{"compound": "rhombohedral Li2TaNbO6", "space_group": "R3", "method": "hybrid DFT (HSE06)", "remark": "doubtful: it includes the strain energy of another functional's geometry", "formation energy referenced to the R3c phases of LiNbO3 and LiTaO3 [meV/atom]": 2.455}